With r²SCAN, we obtain for monoclinic MoGd2O6 a lowest optical phonon frequency ω_opt(Γ) of 74 1/cm. With r²SCAN, we obtain for BiNb6Te in Pm-3, cubic a lowest optical phonon frequency ω_opt(Γ) of 97 1/cm and a highest Γ-point phonon frequency without LO–TO splitting of 245 1/cm. Calculations on Ru4Ta4HfMg5Na2 in P4mm, tetragonal with r²SCAN yield a lowest optical phonon frequency ω_opt(Γ) of 30 1/cm and a highest Γ-point phonon frequency without LO–TO splitting of 290 1/cm. Calculations on Mo8GdCa7Sr8Ba8O47N in P1, triclinic with r²SCAN yield a lowest optical phonon frequency ω_opt(Γ) of 60 1/cm.